MgCdS2 (space group R3m), Bi substituting for S (next to 3 Cd and 1 Mg), 1 in 14 | revPBE+D3 | theoretical widest gap near the Fermi level: 0.914 eV | theoretical gap between filled and empty levels: 0.000 eV
(001) tetragonal silver(II) oxide surface, 11.5 Å film | LAK | ionization potential: 6.07 eV
(001) zirconium digermanide surface (space group Cmcm), 9.4 Å film | DFT (PBEsol) | surface energy: 1.41 J/m²
4H-NbSe2 (space group P-6m2), sheet, 3 layers | PBE+D3(BJ) | cleavage energy: 0.64 J/m²
(0001) bismuth-I surface, 3.9 Å film | DFT (PBEsol) | mean distance to the nearest neighbour: 3.074 Å | distance between the film's outermost nuclei: 1.619 Å | shortest distance between two atoms: 3.074 Å
NbWS4 (space group P-6m2), Ta substituting for Nb, 11.1% Ta | PBE+D3(BJ) | lattice constant a: 3.227 Å | lattice constant c: 12.01 Å | mean distance from the doped site to its 6 nearest neighbours: 2.442 Å | change in volume per atom: 0.067 %
KZnBi (space group P4/nmm), (100) surface, 9.4 Å film | rSCAN (remark: doubtful: it includes the strain energy of another functional's geometry) | surface energy: 0.27 J/m²
(100) BiSi2NbO8 surface (space group I-4m2), 3.4 Å film | DFT (PBE) | surface energy: 0.59 J/m²
Ti (space group Fm-3m), neutral Ti interstitial, 27-atom cell, from the pure elements | MEAM (force field) | defect formation energy: 6.43 eV
Ir3Co8Ni3 (space group P3m1), Fe_Co defect (site 2 of 8), 12.5% Fe | DFT (PBE) (remark: doubtful) | lattice constant c: 28.72 Å
In2PAs (space group P3m1) | DFT (PBEsol) | volume: 26.6 Å³ per atom
(11-20) AlBAsSb surface (space group R3m), 5.8 Å film | DFT (r2SCAN) (remark: doubtful: it includes the strain energy of another functional's geometry) | surface energy: 0.15 J/m²
AlGa3N2P2 (space group P3m1) | DFT (PBEsol) | elastic constant C33: 255.9 GPa | elastic constant C44: 49.90 GPa | highest zone-centre vibration of the computed cell: 666.4 cm⁻¹
SnGe2SiO8 (space group Pm) | DFT (PBEsol) | bulk modulus: 234 GPa
CaCd3 (space group Pm-3m), (111) surface, 7.9 Å film | DFT (PBEsol) | mean distance to the nearest neighbour: 3.106 Å | distance between the film's outermost nuclei: 5.506 Å | shortest distance between two atoms: 3.066 Å
Ni3Al4 (space group C2/m), (001) surface, 13.5 Å film | DFT (PBEsol) | work function: 4.45 eV
HfZrS4 (space group P2/m), 2D sheet, 1 layer | DFT (PBE) | ionization potential: 6.48 eV
alpha-molybdenum trioxide (space group Pnma), 2D sheet, 2 layers | rev-vdW-DF2 | ionization potential: 8.67 eV [measured: MoO3 (Pnma): ionisation energy = 9.5 eV]
scandium aluminate (space group R32), Mg_Al defect, 25% Mg | DFT (PBEsol) (remark: doubtful) | net spin moment of the cell: 1 μB
(110) mercury telluride surface (space group F-43m), 7.1 Å film | PET-OMat-S (machine-learned potential) | surface energy: 0.12 J/m²
(110) calcium oxide surface, 10.2 Å film | DFT (PBE) | surface energy: 1.45 J/m² [measured: CaO (Fm-3m): mean surface energy = 1.37 J/m² (powder, 296 K, surface enthalpy from heat of solution, heat of dissolution)]
Ti2Pt2GeSi (space group R3m) | DFT (PBEsol) | lowest optical phonon at the zone centre (negative if imaginary): 90.24 cm⁻¹
(100) LiMnAs surface (space group P4/nmm), 9.6 Å film | MACE-MPA-0 (machine-learned potential) (remark: not the ground state) | surface energy: 0.64 J/m²
K2NO8I (space group I-4m2) | DFT (PBEsol) (remark: doubtful: it includes the strain energy of another functional's geometry) | energy of formation: -0.50 eV per atom
In2Al2P3As (space group Pm), Te_As defect, 1 in 4 | DFT (r2SCAN) (remark: doubtful) | substitution energy: 1.30 eV
In2GaN3 (space group I-4m2) | PET-MAD-S 1.6 (machine-learned potential) | volume: 14.1 Å³ per atom
indium arsenide, (110) slab, about 9 Å thick, with P for the outermost As | DFT (PBEsol) | electron affinity: 4.24 eV
GaAs (space group P3m1), Cd substituting for Ga, 1 in 18 | DFT (PBE) | theoretical gap between filled and empty levels: 0.000 eV
hafnium germanate (space group Cmmm), N_O defect (next to 1 Ge and 2 Hf), 25% N | DFT (LDA) | net spin moment of the cell: 0.993 μB | largest spin moment on one atom: 0.484 μB
Rb2PdTe2 (space group Immm) | PET-OMat-S (machine-learned potential) | energy of formation: -0.83 eV per atom
Sc4MgZnS8 (space group F-43m) | PET-OMAD-S (machine-learned potential) | energy of formation: -1.74 eV per atom
(010) WMoO4 surface (space group Cmmm), 14.0 Å film | DFT (PBEsol) | work function: 5.32 eV